MACE-MPA-0 (machine-learned potential) predicts that TiZr2HfO8 (C222, #21) has a formation energy referenced to the C222 phases of HfTi3O8 and HfZr3O8 of 15.52 meV per atom.